Calculations on Co1 Fe2 Rh1 (Fm-3m) with r2SCAN yield a density of 9.06 g/cm³, an energy above competing phases of 33 meV/atom, a cohesive energy of 5.07 eV/atom and a states at Fermi level of 0.63 per eV per atom.
With r2SCAN, we obtain for TlMnCrCl6 (F-43m) a net magnetic moment of 0.89 μB/atom.
Calculations on Rb2TiI6 (Fm-3m) with HSE06 yield a calculated band gap of 1.71 eV.
With PBE, we obtain for Cu3 Fe1 S4 (P3m1) a formation energy of -0.24 eV/atom.
Calculations on iron(III) fluoride (Cmmm) with r²SCAN+U yield a formation energy of -2.59 eV/atom. Experiment gives FeF3 (D0_12, R-3c) a formation enthalpy of -1041.8 kJ/mol (298 K).
With r²SCAN+U, we obtain for Mn2 Na1 O4 (Imma) (remark: the magnetic order is undecided) a net magnetic moment of 1.00 μB/atom.
With r2SCAN, we obtain for As2 Mn1 Zn2 (P-4m2) a density of 5.48 g/cm³, an energy above competing phases of 55 meV/atom and a cohesive energy of 2.62 eV/atom.
Calculations on Co3NTe (Fd-3m) with PBEsol yield a formation energy of -0.11 eV/atom.